{"formula": "TlBr2F", "sg": "C2/m", "xc": "r²SCAN+rVV10", "remark": "elastically unstable", "elastic constant (C46) [GPa]": -2.0}
{"formula": "C16H20Cl2FeMnN6O2", "sg": "P-1", "xc": "r²SCAN+rVV10", "elastic constant (C45) [GPa]": -2.4, "elastic constant (C46) [GPa]": 2.7, "elastic constant (C56) [GPa]": -0.2}